[r2SCAN+rVV10] vuorelainenite (V2MnO4): rigidity modulus μ of the isotropic aggregate = 46.1 GPa, E (polycrystalline average) = 127 GPa, isotropic Poisson's ratio = 0.383, c11 = 219 GPa, c12 = 163 GPa, c13 = 163 GPa